Simulation summary

Task: estimate the r²SCAN+rVV10 result for ThP2 (space group No. 62).
Answer: magnetic moment 0.0 μB/atom